Task: estimate the transition-state theory on optB88-vdW//r²SCAN+rVV10 (no better than guessing on published processes) result for the initial uptake of (ethylcyclopentadienyl)(pyrrolyl)ruthenium after the inhibitor acetic acid (100 Pa; a full layer wherever it stays) on bare Ru(0001) versus methylated amorphous SiO2 (a model of SiOCH), with 2.8 Si-CH3 and 1.4 OH per nm² (precursor at 10 Pa) (remark: r2SCAN+rVV10 missed its lab check on sticking probabilities; first steps on ideal surfaces, not a film's selectivity; one patch of a glass that a learned potential made; the slab may have a lower form; this approach missed its lab check on selectivity; uptake on Ru(0001) is rough; uptake on SiOCH may be too low).
Answer: log10 of the uptake rate on Ru(0001) over that on SiOCH (150 °C) -53.1, log10 of the uptake rate on Ru(0001) over that on SiOCH (250 °C) -43.9 and log10 of the uptake rate on Ru(0001) over that on SiOCH (350 °C) -37.6

Task: estimate the rev-vdW-DF2 result for decomposition of surface-bound SiH3OC(CH3)(CHC(CH3)(O)) to adsorbed acetylacetonate and adsorbed SiH3 on molybdenum (110) (acac: acetylacetonate) (remark: this method missed its lab check; it probably has a faster way to split).
Answer: energy of the transition state relative to the gas-phase reactant -4.18 eV

Q: What does r2SCAN give for Cl on O's site in amorphous In-Ga-Zn oxide (In:Ga:Zn = 2:2:1) (charge +1, as a chloride ion, with Cl bonded to Zn at 2.45 Å, In at 2.59 Å, In at 2.90 Å) (remark: a learned potential made the glass)?
A: The highest harmonic wavenumber of the defect's atoms, with the host held is 239 cm-1 and the Bader charge of that Cl is -0.68 e.

Task: estimate the r²SCAN+rVV10 result for a Si atom (in C4H12NSi; bonded to 2 H and N, and to N of the surface) of the adsorbed product of the step N-H* + SiH2(NEt2)2 → N-SiH2(NEt2)* + HNEt2 on β-Si3N4 (0001) facet functionalized with NH2 at 6.0/nm² and NH at 6.0/nm² (0.67 nm⁻² coverage) (remark: the product may have lower forms).
Answer: shortest bond length Si-H 1.49 Å, longest bond length Si-H 1.50 Å, bond length Si-N 1.73 Å, bond length Si-N (to the surface) 1.70 Å and height above the adsorbate-free surface's top heavy atom 1.6 Å

Task: estimate the r²SCAN on r²SCAN+rVV10 geometries result for a Cl atom (bonded to 3 Ru of the surface) of reacted Cl2 (split into 2 × Cl (on Ru)) on 1 ML H(fcc)/Ru(0001) (0.99 nm⁻² coverage) (remark: other products may be lower).
Answer: Bader charge of Cl (ground state) -0.38 e, Bader charge of Cl (with the core hole, counting its charge) 0.01 e and adsorbate's gain of Bader electrons with the core hole (which overstates the charge transfer) 0.64

Q: What does ωB97X-D3(BJ) give for gaseous Mo(NtBu)2(NH2)2⁻ (doublet, anion of: diamidobis(tert-butylimido)molybdenum)?
A: The shortest Mo-N distance (center to ligand) is 1.763 Å, the longest Mo-N distance (center to ligand) is 2.045 Å, the smallest N-Mo-N angle is 86 degrees and the largest N-Mo-N angle is 116 degrees.

Q: What does HSE06 on r²SCAN geometries give for a Zn atom (bonded to 5 O; 3.68 Å from the defect) at interstitial H (charge +1; as a hydroxyl; nearest metals Ga at 2.4 Å, Zn at 2.5 Å, Zn at 2.5 Å, Zn at 2.6 Å and Zn at 2.8 Å) in amorphous gallium zinc oxide with an atomic Ga:Zn ratio of 1:2 (remark: such values missed their lab check; a learned potential made the glass; includes a lasting rearrangement of the glass)?
A: The quadrupole coupling C_Q of ⁶⁷Zn is -19.7 MHz.

Task: estimate the r²SCAN-D4//ωB97X-D3(BJ) result for the gas-phase ion-pair formation e⁻ + GeH2(thf) → GeH2⁻ + THF⁺ + e⁻ (thf: tetrahydrofuran) (remark: not checked against measurements).
Answer: thermochemical threshold energy at 0 K 8.46 eV

Q: What does r²SCAN + Boltzmann transport with a constant mean free path give for MnP-type palladium monogermanide (at the r2SCAN equilibrium geometry, lattice constants ordered b < a < c) (remark: not checked against measurements)?
A: The transverse orbital magnetoresistance Δρ/ρ (averaged over three axes, with field times mean free path at 100 T nm) is 1.3 %, the transverse orbital magnetoresistance Δρ/ρ (averaged over three axes, with field times mean free path at 1000 T nm) is 32 %, the longitudinal orbital magnetoresistance Δρ/ρ (averaged over three axes, with field times mean free path at 100 T nm) is 0.58 % and the longitudinal orbital magnetoresistance Δρ/ρ (averaged over three axes, with field times mean free path at 1000 T nm) is 11 %.

Q: What does CCSD(T)//ωB97X-D3(BJ) give for the gas-phase dissociative electron attachment e⁻ + SiMe(SiH3) → SiMe + SiH3⁻ (remark: not checked against measurements)?
A: The thermochemical threshold energy at 0 K is 1.19 eV.

Task: estimate the ωB97X-D3(BJ) result for gaseous MgCl(NMe2)⁻ (doublet, anion of: chloro(dimethylamido)magnesium).
Answer: zero-point energy 2.218 eV

Q: What does HSE06 ΔSCF give for a Si atom (bonded to 1 O at 1.61 Å, 1 Cl at 2.26 Å and 2 Si at 2.39 to 2.40 Å; bonded to the added Cl; 1.5 Å into the Si from the interface) at a regular Si-Si bond with added Cl (charge +1; 1.5 Å into the Si from the interface) in a stack of SiO2 film on the Si(001) substrate in model 2 (remark: atoms' shifts narrowly missed their lab check; one small model of the interface; the named bond stays whole, and another breaks; the frozen core made Si's shifts 12% too large in test molecules)?
A: The core-level Si 2p binding-energy shift (relative to the mean line inside the Si without the defect) is 2.55 eV.